First-principles data

Crystal	Case	Functional	Remark	Splitting energy into 3-atom + 2-atom adsorbed clusters [eV]
5-atom tin cluster supported on β-Si₃N₄(101̄0) bearing 4.5 NH₂ and 4.5 NH per square nanometre	lowest form found, unreacted with the surface	GGA-PBEsol	the same calculation in r2SCAN+rVV10 missed its lab check	3.12